When the reaction In(CH₃)₃(g) + SiHCl₃(g) → In(SiCl₃)(CH₃)₂(g) + CH₄(g) is calculated with ωB97M-V//ωB97X-D3(BJ) (remark: not checked against measurements), the ΔH‡(298 K) relative to separated reactants on the singlet surface is 136.0 kJ/mol.

We ran r2SCAN+rVV10 on one He atom in amorphous Nb2O5 (at one cell's lowest site, centred 2.65 Å from the nearest atom of the undisturbed glass, closest contact He to O 2.68 Å, at rest) (remark: a learned potential made the glass) and found that its He Bader charge is -0.02 e, its maximum atomic displacement of the glass is 0.03 Å and its distortion energy of the glass matrix is 0.01 eV.

We ran LAK on r2SCAN geometries on GaAs (F-43m) with Cd on 1.56% of the Ga sites (3.4×10²⁰ cm⁻³) (periodic array of neutral dopants, at the undoped r2SCAN lattice, no spin-orbit coupling) (remark: not checked against measurements) and found that its depth of EF below the valence-band edge for rigid undoped-host bands with the same hole count is 0.141 eV and its rigid-band density of states at the Fermi level of the undoped host at the same hole concentration is 3.7e+21 per eV per cm³.

When O_i defect in a TiN(111)/a-HfO₂/TiN(111) capacitor stack with an added O areal density of 5.2 nm⁻² (1.3 Å from the electrode's outer plane at interface 1, 8.6×10¹³ per cm²) is calculated with DFT-PBEsol (remark: one site in one model; the defect moves or rebonds away from this site; includes a wider rearrangement of the stack; not checked against measurements), the formation energy at the metal gate Fermi level, chemical potential from O₂ molecules is -5.27 eV.

When polar orthorhombic (Pca21) HfO₂ with Ce on 37.5% of the cation sites (stress-free, one quasi-random Hf20Ce12O64 cell) is calculated with DFT-HSE06 (remark: not checked against measurements; the polar phase is strongly distorted), the isotropic aggregate bulk modulus, (KV + KR)/2 is 189 GPa and the GH is 84 GPa.

We ran transition-state theory on r2SCAN+rVV10 on the reaction Ru(tmm)(CO)2* + H2 → Ru(tmm)(CO)2(H2) (which leaves the surface) on AlN(0001), with NH2 on three in four of the top Al atoms and NH3 on the rest, carrying the product of Ru(tmm)(CO)3 → Ru(tmm)(CO)2* + CO (1.00 nm² cell, gas at 10 Pa) (remark: not checked against measurements; the polar slab has an unscreened field; the precursor's own reaction is doubtful) and found that its Arrhenius activation energy of the reaction from the adsorbed state at 250 °C is 0.82 eV, its log10 of the pre-exponential factor for the reaction from the adsorbed state in s⁻¹ at 250 °C is 12.0, its base-10 logarithm of the unimolecular rate constant from the adsorbed state in s⁻¹ at 250 °C is 4.1, its log10 of the backward rate constant (s⁻¹) at 250 °C is 6.4 and its log10 γ (γ = reaction probability per collision) at 250 °C is -8.3.

When a C dopant on a Zr site (C_{Zr}) in monoclinic ZrO₂ in #14 is calculated with DD-RSH-CAM, the ε(2-/0) − Ev is 5.48 eV and the Ec − ε(2-/0) is 0.81 eV.

When a freestanding Hf₀.₅Zr₀.₅O₂ membrane with (001) faces and 6 cation layers, derived from the polar oIII polymorph (Pca2_1) (polar axis c, Hf and Zr in alternate planes, 1×2 cell, with 2 × (OH⁻ added on the positive face and H⁺ added on the negative face), doped with 2 La for Hf and 1 O vacancy per 53 Å² cell, dopants in the middle layers) is calculated with one-shot HSE06 on r2SCAN+rVV10 orbitals and geometries (remark: not checked against measurements; the doped film is only metastable), the energy to incorporate lanthanum from hexagonal La₂O₃ while expelling monoclinic HfO₂ is 0.239 eV per La.